- a-SiO2 (4.1 OH/nm²), methoxo(methyl)bis(methylcyclopentadienyl)hafnium adsorbed on a full inhibitor layer of acetic acid (bound by AcOH + OH* → C2H3O2* + H2O; 3.4 per nm²), 1.45 nm² surface unit cell: optB88-vdW//r2SCAN+rVV10 (remark: not checked against measurements; one patch of a glass that a learned potential made; the slab has a lower form) E_ads of the molecule (negative = bound) -1.13 eV